formula, symmetry, system, method, remark, result
rhombohedral CdPb4STe4, No. 166, -, HSE06, -, computed VBM–CBM gap 0.88 eV
CdI2-type HfSe2, -, sheared by +2.4% between the [1-100] and [11-20] axes, r2SCAN+D3(BJ), -, mean nearest-neighbor separation 2.652 Å; minimum distance from Hf to its nearest neighbors 2.652 Å; longest Hf bond length in the first coordination shell 2.673 Å
rhombohedral Sc2NaCuO4 (scandium sodium copper oxide), No. 166, superlattice with 1/1 periodicity, HSE06, -, computed VBM–CBM gap 1.75 eV
tetragonal ZnMgSSe, No. 123, -, PET-MAD-S 1.6 (machine-learned potential), -, formation energy -1.09 eV atom⁻¹
Zr2Ti2SiGe, Imma, -, vdW-DF-cx, -, average DOS within approximately ±0.4 eV of the Fermi level 0.847 states/eV per atom
tetragonal AlN (aluminum nitride), No. 136, uniaxial [110] strain of +1.5%, r²SCAN, -, average lateral strain -0.281 %
monoclinic Al2Ag2SSe3, No. 5, -, r2SCAN+rVV10, -, mean atomic volume 23.2 Å³ per atom
Sc2ZrAg3, P4/mmm, -, HSE06, -, average DOS within approximately ±0.2 eV of the Fermi level 0.710 states/eV per atom
trigonal TiTa2Si2C5, No. 156, "under biaxial strain of -4.5% in the (11-20) plane, other dimensions fixed", r2SCAN+rVV10+SOC, -, computed VBM–CBM gap 0.00 eV
C11b PdTi2, -, "under biaxial strain of +1.5% in the (110) plane, other dimensions fixed", PET-MAD-S 1.6 (machine-learned potential), -, minimum optical phonon frequency ω_min at the Γ point (imaginary modes negative) 149.7 cm-1
cubic intermetallic Ca3InPd4, No. 229, -, PBEsol, -, bulk modulus K 79 GPa
L21 InPd2Mn, -, -, r²SCAN, without LO-TO splitting, highest-frequency Γ mode without LO–TO splitting 183 cm-1
cubic Ba2RuZnO6 (barium ruthenium zinc oxide), No. 225, uniaxial [111] strain of +1%, PBEsol, not the ground state; without LO-TO splitting, highest-frequency Γ mode without LO–TO splitting 712 cm-1
orthorhombic Sc4BiSb3 (scandium bismuth antimonide), No. 65, -, r2SCAN+SOC, -, mean atomic volume 25.8 Å³ per atom
tetragonal CuBa2O2F2, No. 139, -, optB86b-vdW+U, -, computed VBM–CBM gap 0.00 eV
tetragonal intermetallic TaNiRhZn, No. 119, -, r²SCAN, -, computed VBM–CBM gap 0.00 eV